Computed values

Crystal	Space group	Functional	Remark	Result
In7AgLa2	No. 99	DFT-r2SCAN	-	Drude plasma frequency 3.17 eV; RMS Fermi velocity 6.24 ×10⁵ m/s; bulk resistivity × electron mean free path 32.7 ×10⁻¹⁶ Ω m²; minimum unscreened plasma frequency 1.74 eV; maximum plasma frequency 3.68 eV; resistivity scaling figure of merit ρλ for the best axis 25.2 ×10⁻¹⁶ Ω m²
IrCrCe2P2O2	No. 115	DFT-r2SCAN	-	CIELAB lightness 65; CIE a* -1; b* coordinate in CIELAB colour space 4; C*ab 4
Zn3(PO4)2·H2O	P21/c	DFT-r2SCAN	-	b-axis electron effective mass 0.44 m0; effective mass of electrons along the ab-plane normal 0.45 m0; electron mass parallel to the a-axis 0.49 m0
CrLaAs2	No. 166	DFT-r2SCAN	-	real part of the dielectric function at 633 nm 9.4; imaginary part of the dielectric function at 633 nm 17
InCeSrCl6	No. 163	r2SCAN+U	-	E_form -2.31 eV atom⁻¹
YFrTe2	No. 166	r2SCAN+rVV10	-	computed Eg 1.56 eV
Sc2NSe	No. 166	DFT-r2SCAN	metallic, and in good metals electrons carry most of the heat	Pugh's ductility index (B/G) 1.43; speed of sound (longitudinal) 7.25 km/s; speed of sound (transverse waves) 4.36 km/s; Debye-averaged speed of sound 4.82 km/s; TD 577 K; minimum lattice contribution to the thermal conductivity 1.4 W m⁻¹ K⁻¹
AlLi2F6	No. 136	DFT-HSE06	-	computed Eg 0.32 eV
AuAgRbBr6	No. 1	r2SCAN+rVV10	-	conduction-band density-of-states effective mass 3.3 m0; effective DOS Nc (T = 300 K) 1.5e+20 cm^-3; CB1–CB2 separation within the CBM spin channel 0.61 eV; opposite-spin CB edge relative to the overall CB minimum 0.65 eV; hole eff. mass 4.1 m0; valence-band density-of-states effective mass 4.0 m0
SnLiRbS2	No. 12	r2SCAN+rVV10	-	E_form -1.10 eV atom⁻¹
LiKO	No. 62	r2SCAN with spin–orbit coupling	-	band gap Eg including spin-orbit coupling (r2SCAN) 3.30 eV
Fr2NpI6	Fm-3m	r2SCAN+U	-	average volume per atom 49.3 Å³/atom
Pt3Sc	No. 194	DFT-r2SCAN	-	spectral position of the reflectivity minimum 700 nm; reflectance at the dip 46 %
AlIn2Y3	No. 123	DFT-r2SCAN	-	C_abs/V of a small sphere in water (400–700 nm) 13 μm²/μm³; C_abs/V of a small sphere in water (700–1350 nm) 3.5 μm²/μm³
PtNiFeTi	No. 47	DFT-r2SCAN	-	Ti-site μ_spin magnitude (incl. SOC) 0.70 μB; Fe-site μ_spin magnitude (incl. SOC) 2.60 μB; Ni-site μ_spin magnitude (incl. SOC) 0.28 μB; net spin moment with SOC 1.89 μB per formula unit
Rh2GeSi	P21/m	DFT-r2SCAN	-	C46 -3.0 GPa